a 5-atom Sn cluster on α-cristobalite SiO2(101) with 4.9 single silanols per nm², lowest form found, unreacted with the surface / PBEsol (remark: the same calculation in r2SCAN+rVV10 missed its lab check) / energy gain per atom on clustering of isolated adatoms (positive if clustering is favorable): 2.04 eV / binding energy of one atom to the rest of the adsorbed cluster, relative to an isolated adatom (positive if bound): 2.55 eV / binding energy relative to separate adsorbed clusters of 3 and 2 atoms (positive if bound): 4.14 eV
4-atom rhodium cluster on the (111) surface of silver, lowest form found, unreacted with the surface / PBEsol (remark: the same calculation in r2SCAN+rVV10 missed its lab check) / energy gain per atom on clustering of isolated adatoms (positive if clustering is favorable): 1.31 eV / binding energy of one atom to the rest of the adsorbed cluster, relative to an isolated adatom (positive if bound): 1.93 eV / E/atom above the bulk metal: 1.96 eV / energy released per atom on forming the adsorbed cluster from free gas-phase atoms (positive if exothermic): 4.72 eV / binding energy relative to separate adsorbed clusters of 2 and 2 atoms (positive if bound): 2.39 eV
Pt_5 cluster on TiN(111) with NH at 100% of the next-layer N sites, lowest form found, unreacted with the surface / PBEsol (remark: the same calculation in r2SCAN+rVV10 missed its lab check; a larger cell may hold a lower, longer shape; rests on an intact structure that is metastable against reacting with the surface; an idealized termination) / energy gain per atom on clustering of isolated adatoms (positive if clustering is favorable): 1.56 eV / binding energy of one atom to the rest of the adsorbed cluster, relative to an isolated adatom (positive if bound): 1.96 eV / E/atom above the bulk metal: 2.21 eV / binding energy relative to separate adsorbed clusters of 3 and 2 atoms (positive if bound): 3.03 eV
6-atom Cu cluster on the bare AlN(10-10) surface, lowest form found, unreacted with the surface / rev-vdW-DF2 (remark: the same calculation in r2SCAN+rVV10 missed its lab check; the flat form isn't level) / energy gain per atom on clustering of isolated adatoms (positive if clustering is favorable): 0.76 eV / binding energy of one atom to the rest of the adsorbed cluster, relative to an isolated adatom (positive if bound): 0.95 eV / E/atom above the bulk metal: 0.70 eV / energy released per atom on forming the adsorbed cluster from free gas-phase atoms (positive if exothermic): 2.90 eV / binding energy relative to separate adsorbed clusters of 4 and 2 atoms (positive if bound): 1.04 eV / binding energy relative to separate adsorbed clusters of 3 and 3 atoms (positive if bound): 1.02 eV
a 6-atom Co cluster on bare θ-TaN(0001), ending in Ta, lowest form found, unreacted with the surface / RPBE (remark: the same calculation in r2SCAN+rVV10 missed its lab check) / energy gain per atom on clustering of isolated adatoms (positive if clustering is favorable): 0.01 eV / binding energy of one atom to the rest of the adsorbed cluster, relative to an isolated adatom (positive if bound): 0.22 eV / E/atom above the bulk metal: -0.08 eV / energy released per atom on forming the adsorbed cluster from free gas-phase atoms (positive if exothermic): 4.44 eV / binding energy relative to separate adsorbed clusters of 4 and 2 atoms (positive if bound): 0.36 eV / binding energy relative to separate adsorbed clusters of 3 and 3 atoms (positive if bound): 0.28 eV
3-atom titanium nucleus on clean WC(0001) (W-terminated), lowest form found, unreacted with the surface / RPBE (remark: the same calculation in r2SCAN+rVV10 missed its lab check) / energy gain per atom on clustering of isolated adatoms (positive if clustering is favorable): 0.31 eV / binding energy of one atom to the rest of the adsorbed cluster, relative to an isolated adatom (positive if bound): 0.77 eV / E/atom above the bulk metal: 0.22 eV / energy released per atom on forming the adsorbed cluster from free gas-phase atoms (positive if exothermic): 4.59 eV
5-atom Ag cluster on the bare InP(110) surface, lowest form found, unreacted with the surface / r2SCAN+rVV10 (remark: this method missed its lab check; may include a change of the surface itself; rests on an intact structure that is metastable against reacting with the surface; the flat form isn't level) / energy gain per atom on clustering of isolated adatoms (positive if clustering is favorable): 0.48 eV / E/atom above the bulk metal: 0.73 eV / energy released per atom on forming the adsorbed cluster from free gas-phase atoms (positive if exothermic): 2.44 eV / binding energy relative to separate adsorbed clusters of 3 and 2 atoms (positive if bound): 0.15 eV
2-atom Ru cluster on bare Si0.5Ge0.5(100), with buckled dimers (p(2×2)), lowest form found, including any reaction with the surface / r2SCAN+rVV10 (remark: this method missed its lab check; may include a change of the surface itself; an atom lies within the surface; it reacts with the surface, and a lower structure may well be missing) / energy gain per atom on clustering of isolated adatoms (positive if clustering is favorable): 0.73 eV / E/atom above the bulk metal: 1.11 eV / energy released per atom on forming the adsorbed cluster from free gas-phase atoms (positive if exothermic): 5.56 eV
a 5-atom Ti cluster on bare α-Al2O3(0001), lowest form found, unreacted with the surface / rev-vdW-DF2 (remark: the same calculation in r2SCAN+rVV10 missed its lab check; a much lower form may have been missed) / energy gain per atom on clustering of isolated adatoms (positive if clustering is favorable): 0.85 eV / binding energy of one atom to the rest of the adsorbed cluster, relative to an isolated adatom (positive if bound): 0.97 eV / E/atom above the bulk metal: 1.05 eV / energy released per atom on forming the adsorbed cluster from free gas-phase atoms (positive if exothermic): 4.34 eV / binding energy relative to separate adsorbed clusters of 3 and 2 atoms (positive if bound): 1.19 eV
6-atom Ag cluster on the bare TaC(100) surface, lowest form found, unreacted with the surface / PBEsol (remark: the same calculation in r2SCAN+rVV10 missed its lab check) / energy gain per atom on clustering of isolated adatoms (positive if clustering is favorable): 0.68 eV / binding energy of one atom to the rest of the adsorbed cluster, relative to an isolated adatom (positive if bound): 0.94 eV / E/atom above the bulk metal: 0.59 eV / energy released per atom on forming the adsorbed cluster from free gas-phase atoms (positive if exothermic): 2.50 eV / binding energy relative to separate adsorbed clusters of 4 and 2 atoms (positive if bound): 1.14 eV / binding energy relative to separate adsorbed clusters of 3 and 3 atoms (positive if bound): 1.39 eV
Ta_2/W2N(001), tetragonal β-Mo2N prototype, unterminated, lowest form found, unreacted with the surface / r2SCAN+rVV10 (remark: this method missed its lab check; rests on an intact structure that is metastable against reacting with the surface; the slab's magnetism may be an artefact; the surface is metastable, as it has a lower form) / energy gain per atom on clustering of isolated adatoms (positive if clustering is favorable): 0.27 eV / binding energy of one atom to the rest of the adsorbed cluster, relative to an isolated adatom (positive if bound): 0.55 eV / E/atom above the bulk metal: 1.31 eV / energy released per atom on forming the adsorbed cluster from free gas-phase atoms (positive if exothermic): 7.00 eV
4-atom tantalum cluster on the (100) surface of copper, lowest form found, unreacted with the surface / PBEsol (remark: the same calculation in r2SCAN+rVV10 missed its lab check) / energy gain per atom on clustering of isolated adatoms (positive if clustering is favorable): 1.87 eV / binding energy of one atom to the rest of the adsorbed cluster, relative to an isolated adatom (positive if bound): 2.81 eV / E/atom above the bulk metal: 1.80 eV / energy released per atom on forming the adsorbed cluster from free gas-phase atoms (positive if exothermic): 7.13 eV / binding energy relative to separate adsorbed clusters of 2 and 2 atoms (positive if bound): 3.09 eV
4-atom ruthenium cluster on the (111) surface of rhodium, lowest form found, unreacted with the surface / RPBE (remark: the same calculation in r2SCAN+rVV10 missed its lab check) / energy gain per atom on clustering of isolated adatoms (positive if clustering is favorable): 0.77 eV / binding energy of one atom to the rest of the adsorbed cluster, relative to an isolated adatom (positive if bound): 1.27 eV / E/atom above the bulk metal: 1.23 eV / energy released per atom on forming the adsorbed cluster from free gas-phase atoms (positive if exothermic): 4.75 eV / binding energy relative to separate adsorbed clusters of 2 and 2 atoms (positive if bound): 1.63 eV
6-atom copper cluster supported on monolayer HfS2 in the 1T phase, lowest form found, unreacted with the surface / PBEsol (remark: the same calculation in r2SCAN+rVV10 missed its lab check) / energy gain per atom on clustering of isolated adatoms (positive if clustering is favorable): -0.39 eV / binding energy of one atom to the rest of the adsorbed cluster, relative to an isolated adatom (positive if bound): -0.52 eV / E/atom above the bulk metal: 1.19 eV / energy released per atom on forming the adsorbed cluster from free gas-phase atoms (positive if exothermic): 2.89 eV / binding energy relative to separate adsorbed clusters of 4 and 2 atoms (positive if bound): -0.02 eV / binding energy relative to separate adsorbed clusters of 3 and 3 atoms (positive if bound): 0.77 eV
Cu_6 on unpassivated Si(100) p(2×2) (buckled-dimer reconstruction), lowest form found, unreacted with the surface / PBEsol (remark: the same calculation in r2SCAN+rVV10 missed its lab check; an atom lies within the surface; a cluster fell apart in this method) / energy gain per atom on clustering of isolated adatoms (positive if clustering is favorable): 0.40 eV / E/atom above the bulk metal: 0.37 eV / energy released per atom on forming the adsorbed cluster from free gas-phase atoms (positive if exothermic): 3.71 eV / binding energy relative to separate adsorbed clusters of 4 and 2 atoms (positive if bound): 1.26 eV / binding energy relative to separate adsorbed clusters of 3 and 3 atoms (positive if bound): 1.09 eV
3-atom Ni cluster on the bare GaN(10-10) surface, lowest form found, unreacted with the surface / rev-vdW-DF2 (remark: the same calculation in r2SCAN+rVV10 missed its lab check) / energy gain per atom on clustering of isolated adatoms (positive if clustering is favorable): 0.60 eV / binding energy of one atom to the rest of the adsorbed cluster, relative to an isolated adatom (positive if bound): 0.86 eV / E/atom above the bulk metal: 1.25 eV
2-atom W cluster on W(110), with half a layer of O in threefold hollows (2×1), lowest form found, including any reaction with the surface / PBEsol (remark: the same calculation in r2SCAN+rVV10 missed its lab check; it reacts with the surface, and a lower structure may well be missing) / energy gain per atom on clustering of isolated adatoms (positive if clustering is favorable): 0.86 eV / E/atom above the bulk metal: 1.61 eV / energy released per atom on forming the adsorbed cluster from free gas-phase atoms (positive if exothermic): 7.53 eV
6-atom Au cluster on bare β-Mo2N(001), lowest form found, unreacted with the surface / RPBE (remark: the same calculation in r2SCAN+rVV10 missed its lab check; a cluster changed between flat and heaped in this method; the flat form isn't level) / energy gain per atom on clustering of isolated adatoms (positive if clustering is favorable): -0.16 eV / binding energy of one atom to the rest of the adsorbed cluster, relative to an isolated adatom (positive if bound): -0.69 eV / E/atom above the bulk metal: -0.29 eV / energy released per atom on forming the adsorbed cluster from free gas-phase atoms (positive if exothermic): 2.75 eV / binding energy relative to separate adsorbed clusters of 4 and 2 atoms (positive if bound): 0.83 eV / binding energy relative to separate adsorbed clusters of 3 and 3 atoms (positive if bound): 0.40 eV
5-atom Al cluster on the bare ZrN(100) surface, lowest form found, unreacted with the surface / PBEsol (remark: the same calculation in r2SCAN+rVV10 missed its lab check) / energy gain per atom on clustering of isolated adatoms (positive if clustering is favorable): 0.33 eV / binding energy of one atom to the rest of the adsorbed cluster, relative to an isolated adatom (positive if bound): 0.12 eV / E/atom above the bulk metal: 0.11 eV / energy released per atom on forming the adsorbed cluster from free gas-phase atoms (positive if exothermic): 3.70 eV / binding energy relative to separate adsorbed clusters of 3 and 2 atoms (positive if bound): 0.27 eV
5-atom Cu cluster on hydroxylated monoclinic HfO2(-111), with 2.3 terminal OH and 2.3 bridging OH per nm², lowest form found, unreacted with the surface / PBEsol (remark: the same calculation in r2SCAN+rVV10 missed its lab check; the flat form isn't level) / energy gain per atom on clustering of isolated adatoms (positive if clustering is favorable): 1.38 eV / binding energy of one atom to the rest of the adsorbed cluster, relative to an isolated adatom (positive if bound): 1.14 eV / E/atom above the bulk metal: 1.49 eV / energy released per atom on forming the adsorbed cluster from free gas-phase atoms (positive if exothermic): 2.59 eV / binding energy relative to separate adsorbed clusters of 3 and 2 atoms (positive if bound): 1.16 eV
6-atom aluminum cluster on the (0001) surface of ruthenium, lowest form found, unreacted with the surface / RPBE (remark: the same calculation in r2SCAN+rVV10 missed its lab check; a much lower form may have been missed; a larger cell may hold a lower, longer shape) / energy gain per atom on clustering of isolated adatoms (positive if clustering is favorable): 0.27 eV / binding energy of one atom to the rest of the adsorbed cluster, relative to an isolated adatom (positive if bound): 0.61 eV / E/atom above the bulk metal: -0.85 eV / energy released per atom on forming the adsorbed cluster from free gas-phase atoms (positive if exothermic): 4.01 eV / binding energy relative to separate adsorbed clusters of 4 and 2 atoms (positive if bound): 0.98 eV / binding energy relative to separate adsorbed clusters of 3 and 3 atoms (positive if bound): 0.65 eV
6-atom W cluster on a single sheet of h-BN, lowest form found, unreacted with the surface / HSE06+D3(BJ)//r2SCAN+rVV10 (remark: the same calculation in r2SCAN+rVV10 missed its lab check; the program warned about an electronic state) / energy gain per atom on clustering of isolated adatoms (positive if clustering is favorable): 3.89 eV / energy released per atom on forming the adsorbed cluster from free gas-phase atoms (positive if exothermic): 4.33 eV / binding energy relative to separate adsorbed clusters of 4 and 2 atoms (positive if bound): 7.60 eV
a 3-atom Ru cluster on bare α-MoO3(010), lowest form found, unreacted with the surface / PBEsol (remark: the same calculation in r2SCAN+rVV10 missed its lab check) / energy gain per atom on clustering of isolated adatoms (positive if clustering is favorable): 0.81 eV / E/atom above the bulk metal: 2.19 eV / energy released per atom on forming the adsorbed cluster from free gas-phase atoms (positive if exothermic): 5.58 eV
a 2-atom Co cluster on monolayer WSe2, lowest form found, unreacted with the surface / HSE06+D3(BJ)//r2SCAN+rVV10 (remark: the same calculation in r2SCAN+rVV10 missed its lab check; rests on an intact structure that is metastable against reacting with the surface) / energy gain per atom on clustering of isolated adatoms (positive if clustering is favorable): 0.52 eV / binding energy of one atom to the rest of the adsorbed cluster, relative to an isolated adatom (positive if bound): 1.05 eV / energy released per atom on forming the adsorbed cluster from free gas-phase atoms (positive if exothermic): 1.40 eV
5-atom silver cluster on the (111) surface of aluminum, lowest form found, unreacted with the surface / PBEsol (remark: the same calculation in r2SCAN+rVV10 missed its lab check) / energy gain per atom on clustering of isolated adatoms (positive if clustering is favorable): 0.33 eV / binding energy of one atom to the rest of the adsorbed cluster, relative to an isolated adatom (positive if bound): 0.51 eV / E/atom above the bulk metal: 0.25 eV / energy released per atom on forming the adsorbed cluster from free gas-phase atoms (positive if exothermic): 2.84 eV / binding energy relative to separate adsorbed clusters of 3 and 2 atoms (positive if bound): 0.60 eV
adsorbed Al cluster of size n = 5 on an isolated MoS2 monolayer with a 1/16 fraction of S vacancies in its top S plane, lowest form found, unreacted with the surface / rev-vdW-DF2 (remark: the same calculation in r2SCAN+rVV10 missed its lab check; each separated part has a vacancy of its own; the flat form isn't level) / energy gain per atom on clustering of isolated adatoms (positive if clustering is favorable): 0.07 eV / binding energy of one atom to the rest of the adsorbed cluster, relative to an isolated adatom (positive if bound): -0.40 eV / binding energy relative to separate adsorbed clusters of 3 and 2 atoms (positive if bound): -0.80 eV
2-atom W cluster on β-Si3N4(0001) with 6.0 Si-H and 6.0 NH per nm², lowest form found, including any reaction with the surface / PBEsol (remark: the same calculation in r2SCAN+rVV10 missed its lab check; it reacts with the surface, and a lower structure may well be missing) / energy gain per atom on clustering of isolated adatoms (positive if clustering is favorable): 1.19 eV / E/atom above the bulk metal: 4.05 eV / energy released per atom on forming the adsorbed cluster from free gas-phase atoms (positive if exothermic): 5.10 eV
3-atom tin cluster on the (0001) surface of cobalt, lowest form found, unreacted with the surface / RPBE (remark: the same calculation in r2SCAN+rVV10 missed its lab check) / energy gain per atom on clustering of isolated adatoms (positive if clustering is favorable): 0.17 eV / binding energy of one atom to the rest of the adsorbed cluster, relative to an isolated adatom (positive if bound): 0.28 eV / energy released per atom on forming the adsorbed cluster from free gas-phase atoms (positive if exothermic): 3.55 eV
3-atom rhodium cluster on the (111) surface of iridium, lowest form found, unreacted with the surface / RPBE (remark: the same calculation in r2SCAN+rVV10 missed its lab check) / energy gain per atom on clustering of isolated adatoms (positive if clustering is favorable): 0.32 eV / binding energy of one atom to the rest of the adsorbed cluster, relative to an isolated adatom (positive if bound): 0.61 eV / E/atom above the bulk metal: 0.69 eV / energy released per atom on forming the adsorbed cluster from free gas-phase atoms (positive if exothermic): 4.30 eV
6-atom Sn cluster on the bare MgO(100) surface, lowest form found, unreacted with the surface / HSE06+D3(BJ)//r2SCAN+rVV10 (remark: the same calculation in r2SCAN+rVV10 missed its lab check; the program warned about an electronic state) / energy gain per atom on clustering of isolated adatoms (positive if clustering is favorable): 1.40 eV
5-atom gold cluster on the (110) surface of tantalum, lowest form found, unreacted with the surface / RPBE (remark: the same calculation in r2SCAN+rVV10 missed its lab check) / energy gain per atom on clustering of isolated adatoms (positive if clustering is favorable): -0.09 eV / binding energy of one atom to the rest of the adsorbed cluster, relative to an isolated adatom (positive if bound): -0.12 eV / E/atom above the bulk metal: -1.13 eV / energy released per atom on forming the adsorbed cluster from free gas-phase atoms (positive if exothermic): 3.58 eV / binding energy relative to separate adsorbed clusters of 3 and 2 atoms (positive if bound): -0.08 eV
a 6-atom Ru cluster on monolayer 1T-PtSe2, lowest form found, unreacted with the surface / rev-vdW-DF2 (remark: the same calculation in r2SCAN+rVV10 missed its lab check; rests on an intact structure that is metastable against reacting with the surface) / energy gain per atom on clustering of isolated adatoms (positive if clustering is favorable): 1.24 eV / binding energy of one atom to the rest of the adsorbed cluster, relative to an isolated adatom (positive if bound): 2.47 eV / E/atom above the bulk metal: 2.42 eV / energy released per atom on forming the adsorbed cluster from free gas-phase atoms (positive if exothermic): 4.74 eV